DFT results

## ordered CdSe0.5Te0.5 (space group R3m), +2% equibiaxial strain in (0001), other strain components zero
HSE06@PBE results
calculated energy gap: 0.74 eV

## tantalum niobium oxide TaNbO5 (space group Pm), +2% axial strain in the [001] direction
optB88-vdW results
remark: doubtful
electron band mass: 0.83 m_0

## trigonal K2GeF6, lattice parameters set to K2IrF6 values
PBEsol results
lowest q = 0 optical phonon frequency ν_opt (minus sign if imaginary): 43.02 1/cm

## ordered GeS0.75Se1.25 (space group C2), -2% (001) biaxial strain
PBE0@PBE results
calculated energy gap: 3.38 eV